DFT results

HSE06 run on PbBiS2F [P4/nmm] finished: theoretical band gap = 1.5 eV
HSE06 run on trigonal TiVI6 [P-31m, No. 162] finished: theoretical band gap = 1.3 eV
HSE06 run on hexagonal Cs3OBr [P6_3/mmc, No. 194] finished: theoretical band gap = 3.0 eV
PBE0 run on tetragonal Ti2NbO6 [P4_2/mnm, No. 136] finished: theoretical band gap = 2.1 eV
an optimally tuned hybrid with spin-orbit coupling run on CuCd2AlTe4 [I-42m] finished: theoretical band gap = 2.0 eV
HSE06 run on Y8MnSc23O48 [P1] finished: theoretical band gap = 3.2 eV
rev-vdW-DF2 run on orthorhombic PdTe4 [Pmna, No. 53] finished: theoretical band gap = 0.0 eV
r2SCAN+rVV10 run on orthorhombic Ag2SiSeS2 [Cmc2_1, No. 36] finished: theoretical band gap = 1.5 eV